First-principles data

| formula | space group | case | theory | strain at the best simple match to Cu(111) [%] | strain at the best match to Cu(111) that keeps its symmetry [%] | strain at the best simple match to Cu(111) that keeps its symmetry [%] | smallest cell that fits Cu(111) within 2% [Å²] |
|---|---|---|---|---|---|---|---|
| Hf6C2N3 | P-31m | substrate: Cu(111) | r²SCAN | 8.4 | 8.4 | 8.4 | 105 |
| Co$_2$AlSi$_2$ | #164 | substrate: Cu(111) | r²SCAN | 12.5 | 12.5 | 12.5 | 39 |
| Ti$_4$AlC$_3$ | #194 | substrate: Cu(111) | r²SCAN | 17.7 | 5.0 | 17.7 | 72 |